Computed values

| compound | space group | measured | method | result |
|---|---|---|---|---|
| orthorhombic CaIrO3 | Cmcm, no. 63 | - | r2SCAN+rVV10 | elastic modulus C33 372 GPa; elastic modulus C44 71.7 GPa; elastic modulus C66 85.1 GPa |
| B2 IrSc | Pm-3m, no. 221 | a = 3.205 Å (CsCl type) | revPBE | a 3.245 Å |